Formula; Theory; Remark; Result
F-43m InAs(110) on I4/mmm Ba2SnO4(001); r2SCAN+rVV10 with HSE06 band edges; -; "valence band offset (InAs relative to Ba₂SnO₄) 2.19 eV; conduction band offset (InAs relative to Ba₂SnO₄) -1.94 eV"
Ni with In in solid solution (850 K); DFT (r2SCAN); -; "GB segregation free energy -0.734 eV; ΔE_seg (deepest site) -1.08 eV; volume change per solute atom 8.68 Å³"
PdSe₂/WSe₂ van der Waals heterostructure; r2SCAN+rVV10 with HSE06 band edges; this method failed a lab check: barrier for holes; valence band offset (WSe₂ relative to PdSe₂) 0.686 eV
film of face-centered cubic Pd(100) on orthorhombic Bi₂SiO₅(110); r2SCAN+rVV10; -; "shortest interatomic distance across the interface 2.16 Å; interface dipole potential step ΔV 1.10 eV"
P63/mmc Ru(0001) on Fm-3m BaS(100); r2SCAN+rVV10 with HSE06 band edges; this method failed a lab check: a barrier's change between two metals on one substrate; "Φ_Bn 0.279 eV; Φ_Bp 2.79 eV"
P4/mcc NbTe4(100) on P21/c HfO2(11-1); r2SCAN+rVV10 with HSE06 band edges; this method failed a lab check: a barrier's change between two metals on one substrate; "Φ_Bn 3.17 eV; Φ_Bp 2.49 eV"
C2/m NbAs2(001) on P63/mmc MnSb(10-10); r2SCAN+rVV10; -; "work per unit area to separate the interface into two free surfaces 1.35 J/m^2; shortest interatomic distance across the interface 2.43 Å; work function of NbAs₂ minus that of MnSb 0.473 eV"
MoS2 on PbI2; r2SCAN+rVV10 with HSE06 band edges; this method failed a lab check: barrier for holes; valence band offset (PbI₂ relative to MoS₂) -0.559 eV
Immm Nb3B4(001) on Fm-3m Co2FeGa(111); r2SCAN+rVV10; -; "work per unit area to separate the interface into two free surfaces 5.26 J/m^2; shortest interatomic distance across the interface 2.20 Å; work function of Nb₃B₄ minus that of Co₂FeGa -0.0550 eV"
film of orthorhombic CuTe(001) on hexagonal WS₂(0001); r2SCAN+rVV10; this method failed a lab check: work of separation; work per unit area to separate the interface into two free surfaces 0.306 J/m^2
InP/AlP0.375Sb0.625 on InP(001); HSE06 + SOC; -; "conduction band offset (AlP₀.₃₇₅Sb₀.₆₂₅ relative to InP) 0.484 eV; valence band offset (InP relative to AlP₀.₃₇₅Sb₀.₆₂₅) -0.485 eV; calculated bandgap of InP 1.38 eV; calculated bandgap of AlP₀.₃₇₅Sb₀.₆₂₅ 1.38 eV"
film of face-centered cubic Au(111) on defect chalcopyrite ZnAl₂Se₄(001); r2SCAN+rVV10; this method failed a lab check: work of separation; work per unit area to separate the interface into two free surfaces 0.862 J/m^2
cubic PbSe(110)/t-HfO₂(100) interface; r2SCAN+rVV10 with HSE06 band edges; -; "valence band offset (PbSe relative to HfO₂) 2.98 eV; conduction band offset (PbSe relative to HfO₂) -3.01 eV"
Ge/Cd0.625Mg0.375S on ZnSe0.75Te0.25(110); HSE06 + SOC; -; "valence band offset (Ge relative to Cd₀.₆₂₅Mg₀.₃₇₅S) 2.40 eV; calculated bandgap of Ge 0.352 eV; calculated bandgap of Cd₀.₆₂₅Mg₀.₃₇₅S 2.85 eV"
β-Al0.5Ga1.5O3/β-AlGaO3 on β-Ga2O3(010); a dielectric-dependent hybrid + SOC; this method failed a lab check: barrier for holes; valence band offset (β-Al₀.₅Ga₁.₅O₃ relative to β-AlGaO₃) 0.0777 eV
face-centered cubic Pt(100)/orthorhombic CaZrO₃(100), lattice match 4; r2SCAN+rVV10 with HSE06 band edges; this method failed a lab check: a barrier's change between two metals on one substrate; "Φ_Bn 2.51 eV; Φ_Bp 3.12 eV"